DFT results

trirutile-type magnesium tantalate, temperature: 300 | Boltzmann equation in the hybrid HSE06 | average lattice thermal conductivity at 300 K from the Boltzmann transport equation (HSE06) 6.74 W/(m·K) | min. principal κL (300 K, BTE, HSE06) 6.10 W/(m·K) | max-to-min anisotropy ratio of the phonon thermal conductivity at 300 K from HSE06 BTE calculations 1.16 | average phonon linewidth-to-frequency ratio at 300 K from the Boltzmann transport equation with HSE06 2.99 % | HSE06 BTE fraction of phonon thermal conductivity arising from intermode tunneling at 300 K 8.20 %
BeZnTe2 in No. 122, temperature: 300 | Boltzmann equation in the hybrid HSE06 | average lattice thermal conductivity at 300 K from the Boltzmann transport equation (HSE06) 16.17 W/(m·K) | min. principal κL (300 K, BTE, HSE06) 15.46 W/(m·K) | max-to-min anisotropy ratio of the phonon thermal conductivity at 300 K from HSE06 BTE calculations 1.07 | average phonon linewidth-to-frequency ratio at 300 K from the Boltzmann transport equation with HSE06 0.49 % | HSE06 BTE fraction of phonon thermal conductivity arising from intermode tunneling at 300 K 0.85 %
spinel MgY2Te4, temperature: 300 | Boltzmann equation in the hybrid HSE06 | average lattice thermal conductivity at 300 K from the Boltzmann transport equation (HSE06) 3.47 W/(m·K) | min. principal κL (300 K, BTE, HSE06) 3.47 W/(m·K) | max-to-min anisotropy ratio of the phonon thermal conductivity at 300 K from HSE06 BTE calculations 1.00 | average phonon linewidth-to-frequency ratio at 300 K from the Boltzmann transport equation with HSE06 1.19 % | HSE06 BTE fraction of phonon thermal conductivity arising from intermode tunneling at 300 K 3.47 %
ZnCu2SiSeS3 in No. 8, temperature: 300 | Boltzmann equation in the hybrid HSE06 | average lattice thermal conductivity at 300 K from the Boltzmann transport equation (HSE06) 5.83 W/(m·K) | min. principal κL (300 K, BTE, HSE06) 5.49 W/(m·K) | max-to-min anisotropy ratio of the phonon thermal conductivity at 300 K from HSE06 BTE calculations 1.15 | average phonon linewidth-to-frequency ratio at 300 K from the Boltzmann transport equation with HSE06 2.68 % | HSE06 BTE fraction of phonon thermal conductivity arising from intermode tunneling at 300 K 1.94 %
Sn2TiO4 in No. 135, temperature: 300 | Boltzmann equation in the hybrid HSE06 | average lattice thermal conductivity at 300 K from the Boltzmann transport equation (HSE06) 2.46 W/(m·K) | min. principal κL (300 K, BTE, HSE06) 1.42 W/(m·K) | max-to-min anisotropy ratio of the phonon thermal conductivity at 300 K from HSE06 BTE calculations 3.20 | average phonon linewidth-to-frequency ratio at 300 K from the Boltzmann transport equation with HSE06 7.90 % | HSE06 BTE fraction of phonon thermal conductivity arising from intermode tunneling at 300 K 24.00 %
1:2 ordered perovskite barium magnesium tantalate, temperature: 300 | Boltzmann equation in the hybrid HSE06 | average lattice thermal conductivity at 300 K from the Boltzmann transport equation (HSE06) 5.59 W/(m·K) | min. principal κL (300 K, BTE, HSE06) 5.02 W/(m·K) | max-to-min anisotropy ratio of the phonon thermal conductivity at 300 K from HSE06 BTE calculations 1.17 | average phonon linewidth-to-frequency ratio at 300 K from the Boltzmann transport equation with HSE06 1.70 % | HSE06 BTE fraction of phonon thermal conductivity arising from intermode tunneling at 300 K 8.00 %
CuGeAsS in No. 160, temperature: 300 | Boltzmann equation in the hybrid HSE06 | average lattice thermal conductivity at 300 K from the Boltzmann transport equation (HSE06) 11.83 W/(m·K) | min. principal κL (300 K, BTE, HSE06) 9.43 W/(m·K) | max-to-min anisotropy ratio of the phonon thermal conductivity at 300 K from HSE06 BTE calculations 1.38 | average phonon linewidth-to-frequency ratio at 300 K from the Boltzmann transport equation with HSE06 1.43 % | HSE06 BTE fraction of phonon thermal conductivity arising from intermode tunneling at 300 K 0.85 %
ordered Mg0.25Zn0.75O in No. 31, temperature: 300 | Boltzmann equation in the hybrid HSE06 | average lattice thermal conductivity at 300 K from the Boltzmann transport equation (HSE06) 32.07 W/(m·K) | lowest principal lattice thermal conductivity κ_lat at T = 300 K with the HSE06 hybrid functional 30.34 W/(m·K) | ratio of the largest to the smallest principal lattice thermal conductivity at 300 K calculated with the HSE06 hybrid functional 1.13 | mode-averaged phonon linewidth normalized by frequency at 300 K with the HSE06 hybrid functional 1.0 % | HSE06 BTE fraction of phonon thermal conductivity arising from intermode tunneling at 300 K 0.99 %
ZnHg2MgSe4 in No. 82, temperature: 300 | Boltzmann equation in the hybrid HSE06 | average lattice thermal conductivity at 300 K from the Boltzmann transport equation (HSE06) 1.31 W/(m·K) | min. principal κL (300 K, BTE, HSE06) 1.29 W/(m·K) | max-to-min anisotropy ratio of the phonon thermal conductivity at 300 K from HSE06 BTE calculations 1.06 | average phonon linewidth-to-frequency ratio at 300 K from the Boltzmann transport equation with HSE06 4.03 % | HSE06 BTE fraction of phonon thermal conductivity arising from intermode tunneling at 300 K 7.30 %
ordered Sc0.25Ga0.75N in No. 8, temperature: 300 | Boltzmann equation in the hybrid HSE06 | average lattice thermal conductivity at 300 K from the Boltzmann transport equation (HSE06) 68.49 W/(m·K) | min. principal κL (300 K, BTE, HSE06) 57.26 W/(m·K) | max-to-min anisotropy ratio of the phonon thermal conductivity at 300 K from HSE06 BTE calculations 1.46 | average phonon linewidth-to-frequency ratio at 300 K from the Boltzmann transport equation with HSE06 0.40 % | HSE06 BTE fraction of phonon thermal conductivity arising from intermode tunneling at 300 K 0.00 %
half-Heusler yttrium platinum antimonide, temperature: 300 | Boltzmann equation in the hybrid HSE06 | average lattice thermal conductivity at 300 K from the Boltzmann transport equation (HSE06) 5.11 W/(m·K) | min. principal κL (300 K, BTE, HSE06) 5.11 W/(m·K) | max-to-min anisotropy ratio of the phonon thermal conductivity at 300 K from HSE06 BTE calculations 1.00 | average phonon linewidth-to-frequency ratio at 300 K from the Boltzmann transport equation with HSE06 0.97 % | HSE06 BTE fraction of phonon thermal conductivity arising from intermode tunneling at 300 K 0.90 %
Mg3SeS2 in No. 164, temperature: 300, grain: 20 | Boltzmann equation in the hybrid HSE06 | average lattice thermal conductivity at 300 K from the Boltzmann transport equation (HSE06) 5.14 W/(m·K) | min. principal κL (300 K, BTE, HSE06) 4.69 W/(m·K) | max-to-min anisotropy ratio of the phonon thermal conductivity at 300 K from HSE06 BTE calculations 1.14 | average phonon linewidth-to-frequency ratio at 300 K from the Boltzmann transport equation with HSE06 2.13 % | HSE06 BTE fraction of phonon thermal conductivity arising from intermode tunneling at 300 K 6.08 % | isotropically averaged κph for 20 nm grains at 300 K at the HSE06 level 2.86 W/(m·K)
Cd2SnSiAs4 in I-4, temperature: 300 | Boltzmann equation in the hybrid HSE06 | average lattice thermal conductivity at 300 K from the Boltzmann transport equation (HSE06) 6.89 W/(m·K) | min. principal κL (300 K, BTE, HSE06) 6.56 W/(m·K) | max-to-min anisotropy ratio of the phonon thermal conductivity at 300 K from HSE06 BTE calculations 1.07 | average phonon linewidth-to-frequency ratio at 300 K from the Boltzmann transport equation with HSE06 1.09 %
Cu2SrO2 in No. 141, temperature: 300 | Boltzmann equation in the hybrid HSE06 | average lattice thermal conductivity at 300 K from the Boltzmann transport equation (HSE06) 2.28 W/(m·K) | min. principal κL (300 K, BTE, HSE06) 2.20 W/(m·K) | max-to-min anisotropy ratio of the phonon thermal conductivity at 300 K from HSE06 BTE calculations 1.11 | average phonon linewidth-to-frequency ratio at 300 K from the Boltzmann transport equation with HSE06 7.50 % | HSE06 BTE fraction of phonon thermal conductivity arising from intermode tunneling at 300 K 15.48 %
dolomite-type MgSnB2O6, temperature: 300, grain: 1000 | Boltzmann equation in the hybrid HSE06 | average lattice thermal conductivity at 300 K from the Boltzmann transport equation (HSE06) 14.19 W/(m·K) | min. principal κL (300 K, BTE, HSE06) 10.73 W/(m·K) | max-to-min anisotropy ratio of the phonon thermal conductivity at 300 K from HSE06 BTE calculations 1.48 | average phonon linewidth-to-frequency ratio at 300 K from the Boltzmann transport equation with HSE06 0.86 % | HSE06 BTE fraction of phonon thermal conductivity arising from intermode tunneling at 300 K 1.81 % | average lattice thermal conductivity at 300 K for a grain size of 1000 nm (BTE, HSE06) 12.70 W/(m·K)
Sn2Sr3O7 in No. 36, temperature: 300 | Boltzmann equation in the hybrid HSE06 | average lattice thermal conductivity at 300 K from the Boltzmann transport equation (HSE06) 2.76 W/(m·K) | min. principal κL (300 K, BTE, HSE06) 2.41 W/(m·K) | max-to-min anisotropy ratio of the phonon thermal conductivity at 300 K from HSE06 BTE calculations 1.28 | average phonon linewidth-to-frequency ratio at 300 K from the Boltzmann transport equation with HSE06 3.54 % | HSE06 BTE fraction of phonon thermal conductivity arising from intermode tunneling at 300 K 20.36 %
ZnCdMg2Se4 in No. 121, temperature: 300 | Boltzmann equation in the hybrid HSE06 | average lattice thermal conductivity at 300 K from the Boltzmann transport equation (HSE06) 7.96 W/(m·K) | min. principal κL (300 K, BTE, HSE06) 6.82 W/(m·K) | max-to-min anisotropy ratio of the phonon thermal conductivity at 300 K from HSE06 BTE calculations 1.25 | average phonon linewidth-to-frequency ratio at 300 K from the Boltzmann transport equation with HSE06 0.87 % | HSE06 BTE fraction of phonon thermal conductivity arising from intermode tunneling at 300 K 1.12 %
InCdPSe in No. 160, temperature: 300 | Boltzmann equation in the hybrid HSE06 | average lattice thermal conductivity at 300 K from the Boltzmann transport equation (HSE06) 12.31 W/(m·K) | min. principal κL (300 K, BTE, HSE06) 11.17 W/(m·K) | max-to-min anisotropy ratio of the phonon thermal conductivity at 300 K from HSE06 BTE calculations 1.15 | average phonon linewidth-to-frequency ratio at 300 K from the Boltzmann transport equation with HSE06 1.27 % | HSE06 BTE fraction of phonon thermal conductivity arising from intermode tunneling at 300 K 0.42 %
Ga4CaO7 in No. 15, temperature: 300 | Boltzmann equation in the hybrid HSE06 | average lattice thermal conductivity at 300 K from the Boltzmann transport equation (HSE06) 8.44 W/(m·K) | min. principal κL (300 K, BTE, HSE06) 7.12 W/(m·K) | max-to-min anisotropy ratio of the phonon thermal conductivity at 300 K from HSE06 BTE calculations 1.54 | average phonon linewidth-to-frequency ratio at 300 K from the Boltzmann transport equation with HSE06 1.19 % | HSE06 BTE fraction of phonon thermal conductivity arising from intermode tunneling at 300 K 5.40 %
SrMg2F6 in P-31m, temperature: 300 | Boltzmann equation in the hybrid HSE06 | average lattice thermal conductivity at 300 K from the Boltzmann transport equation (HSE06) 5.67 W/(m·K) | min. principal κL (300 K, BTE, HSE06) 4.46 W/(m·K) | max-to-min anisotropy ratio of the phonon thermal conductivity at 300 K from HSE06 BTE calculations 1.41 | average phonon linewidth-to-frequency ratio at 300 K from the Boltzmann transport equation with HSE06 2.20 % | HSE06 BTE fraction of phonon thermal conductivity arising from intermode tunneling at 300 K 7.00 %
SnPtO4 in No. 109, temperature: 300 | Boltzmann equation in the hybrid HSE06 | average lattice thermal conductivity at 300 K from the Boltzmann transport equation (HSE06) 35.85 W/(m·K) | min. principal κL (300 K, BTE, HSE06) 29.52 W/(m·K) | max-to-min anisotropy ratio of the phonon thermal conductivity at 300 K from HSE06 BTE calculations 1.64 | average phonon linewidth-to-frequency ratio at 300 K from the Boltzmann transport equation with HSE06 0.52 % | HSE06 BTE fraction of phonon thermal conductivity arising from intermode tunneling at 300 K 1.22 %
As2Te2Se in No. 166, temperature: 300 | Boltzmann equation in the hybrid HSE06+D3 | average lattice thermal conductivity at 300 K from the Boltzmann transport equation (HSE06) 1.77 W/(m·K) | min. principal κL (300 K, BTE, HSE06) 0.80 W/(m·K) | max-to-min anisotropy ratio of the phonon thermal conductivity at 300 K from HSE06 BTE calculations 2.83 | average phonon linewidth-to-frequency ratio at 300 K from the Boltzmann transport equation with HSE06 6.13 % | HSE06 BTE fraction of phonon thermal conductivity arising from intermode tunneling at 300 K 17.66 %
SnIn2ZnO6 in No. 146, temperature: 300 | Boltzmann equation in the hybrid HSE06 | average lattice thermal conductivity at 300 K from the Boltzmann transport equation (HSE06) 6.77 W/(m·K) | lowest principal lattice thermal conductivity κ_lat at T = 300 K with the HSE06 hybrid functional 5.90 W/(m·K) | ratio of the largest to the smallest principal lattice thermal conductivity at 300 K calculated with the HSE06 hybrid functional 1.22 | mode-averaged phonon linewidth normalized by frequency at 300 K with the HSE06 hybrid functional 2.4 % | HSE06 BTE fraction of phonon thermal conductivity arising from intermode tunneling at 300 K 5.09 %
Lu2UO6 in Immm, temperature: 300 | Boltzmann equation in the hybrid HSE06 | average lattice thermal conductivity at 300 K from the Boltzmann transport equation (HSE06) 6.57 W/(m·K) | min. principal κL (300 K, BTE, HSE06) 6.23 W/(m·K) | max-to-min anisotropy ratio of the phonon thermal conductivity at 300 K from HSE06 BTE calculations 1.12 | average phonon linewidth-to-frequency ratio at 300 K from the Boltzmann transport equation with HSE06 3.87 % | HSE06 BTE fraction of phonon thermal conductivity arising from intermode tunneling at 300 K 11.89 %
kesterite ZnAg2GeS4, temperature: 300 | Boltzmann equation in the hybrid HSE06 | average lattice thermal conductivity at 300 K from the Boltzmann transport equation (HSE06) 1.11 W/(m·K) | min. principal κL (300 K, BTE, HSE06) 1.02 W/(m·K) | max-to-min anisotropy ratio of the phonon thermal conductivity at 300 K from HSE06 BTE calculations 1.14 | average phonon linewidth-to-frequency ratio at 300 K from the Boltzmann transport equation with HSE06 3.96 % | HSE06 BTE fraction of phonon thermal conductivity arising from intermode tunneling at 300 K 10.21 %
ordered InSb0.25P0.75 in No. 38, temperature: 300 | Boltzmann equation in the hybrid HSE06 | average lattice thermal conductivity at 300 K from the Boltzmann transport equation (HSE06) 17.39 W/(m·K) | min. principal κL (300 K, BTE, HSE06) 15.59 W/(m·K) | max-to-min anisotropy ratio of the phonon thermal conductivity at 300 K from HSE06 BTE calculations 1.30 | average phonon linewidth-to-frequency ratio at 300 K from the Boltzmann transport equation with HSE06 0.54 % | HSE06 BTE fraction of phonon thermal conductivity arising from intermode tunneling at 300 K 0.27 %
WO3 (tungsten trioxide) in No. 14, temperature: 300 | Boltzmann equation in the hybrid HSE06 | average lattice thermal conductivity at 300 K from the Boltzmann transport equation (HSE06) 7.87 W/(m·K) | min. principal κL (300 K, BTE, HSE06) 5.16 W/(m·K) | max-to-min anisotropy ratio of the phonon thermal conductivity at 300 K from HSE06 BTE calculations 1.98 | average phonon linewidth-to-frequency ratio at 300 K from the Boltzmann transport equation with HSE06 2.74 % | HSE06 BTE fraction of phonon thermal conductivity arising from intermode tunneling at 300 K 7.36 %
CdHg2Se3 in No. 9, temperature: 300 | Boltzmann equation in the hybrid HSE06 | average lattice thermal conductivity at 300 K from the Boltzmann transport equation (HSE06) 0.85 W/(m·K) | min. principal κL (300 K, BTE, HSE06) 0.79 W/(m·K) | max-to-min anisotropy ratio of the phonon thermal conductivity at 300 K from HSE06 BTE calculations 1.15 | average phonon linewidth-to-frequency ratio at 300 K from the Boltzmann transport equation with HSE06 4.50 %
KNbO2(SeO4)·H2O in No. 14, temperature: 300 | Boltzmann equation in the hybrid HSE06 | average lattice thermal conductivity at 300 K from the Boltzmann transport equation (HSE06) 1.12 W/(m·K) | min. principal κL (300 K, BTE, HSE06) 0.93 W/(m·K) | max-to-min anisotropy ratio of the phonon thermal conductivity at 300 K from HSE06 BTE calculations 1.31 | average phonon linewidth-to-frequency ratio at 300 K from the Boltzmann transport equation with HSE06 5.70 % | HSE06 BTE fraction of phonon thermal conductivity arising from intermode tunneling at 300 K 43.00 %
In2Si2O7 (indium disilicate) in No. 12, temperature: 300 | Boltzmann equation in the hybrid HSE06 | average lattice thermal conductivity at 300 K from the Boltzmann transport equation (HSE06) 9.00 W/(m·K) | min. principal κL (300 K, BTE, HSE06) 7.93 W/(m·K) | max-to-min anisotropy ratio of the phonon thermal conductivity at 300 K from HSE06 BTE calculations 1.34 | average phonon linewidth-to-frequency ratio at 300 K from the Boltzmann transport equation with HSE06 1.64 % | HSE06 BTE fraction of phonon thermal conductivity arising from intermode tunneling at 300 K 2.91 %
Al4B6O15 in R3, temperature: 300 | Boltzmann equation in the hybrid HSE06 | average lattice thermal conductivity at 300 K from the Boltzmann transport equation (HSE06) 14.33 W/(m·K) | min. principal κL (300 K, BTE, HSE06) 10.14 W/(m·K) | max-to-min anisotropy ratio of the phonon thermal conductivity at 300 K from HSE06 BTE calculations 2.24 | average phonon linewidth-to-frequency ratio at 300 K from the Boltzmann transport equation with HSE06 0.84 % | HSE06 BTE fraction of phonon thermal conductivity arising from intermode tunneling at 300 K 3.07 %
wurtz-stannite HgCu2SiS4, temperature: 300 | Boltzmann equation in the hybrid HSE06 | average lattice thermal conductivity at 300 K from the Boltzmann transport equation (HSE06) 1.80 W/(m·K) | average phonon linewidth-to-frequency ratio at 300 K from the Boltzmann transport equation with HSE06 4.44 % | HSE06 BTE fraction of phonon thermal conductivity arising from intermode tunneling at 300 K 7.85 %